Q: What does r²SCAN+SOC give for ScPd<sub>2</sub>Sb in I4/mmm?
A: The theoretical band gap is 0.0 eV.

Q: What does N12 give for TaVGa in Imma?
A: The density of states within about 0.2 eV of the Fermi energy is 0.760 states/eV per atom.

Task: estimate the WC result for NbTiC<sub>2</sub> in P4/mmm.
Answer: theoretical band gap 0.0 eV

Q: What does MACE-MPA-0 (machine-learned potential) give for FeCo<sub>2</sub>In<sub>4</sub> in I4/mmm?
A: The lowest q = 0 optical phonon frequency ν<sub>opt</sub> (minus sign if imaginary) is 37.36 cm^-1.